First-principles data

MGGAC run on In4La3Y (P4/mmm, no. 123) finished: density of states within about 0.2 eV of the Fermi level = 0.335 states/eV per atom
AM05 run on Ag3Pt4Sn (I4/mmm, no. 139) finished: density of states within about 0.2 eV of the Fermi level = 0.349 states/eV per atom
MACE-MPA-0 (machine-learned potential) run on In4IrSc5 (P4/mmm, no. 123), (001) plane strained biaxially by +0.5% finished: energy relative to the unstrained cell = 0.199 meV/atom, mean in-plane stress, positive in tension = 0.290 GPa
LDA run on Cu3Mg (Pmmn, no. 59) (remark: doubtful: it includes the strain energy of another functional's geometry) finished: formation energy = -0.04 eV per atom
HSE run on Nb2PdSe4 (C2/m), on the lattice of Nb2PdTe4 (remark: doubtful: a control may not isolate what it is meant to, or may not be quite as described) finished: density of states within about 0.2 eV of the Fermi level = 0.161 states/eV per atom
r²SCAN run on Hf2Ag5 (I4/mmm) finished: volume = 18.7 Å³ per atom
r²SCAN run on Co3Ge4RuY2 (P-4m2, no. 115) (remark: doubtful) finished: net magnetic moment = 0.10 μB per atom
r²SCAN run on KLiO2Zn (C2/m, no. 12), +3.6% strain along the [001] axis, no transverse cell relaxation finished: theoretical band gap = 2.74 eV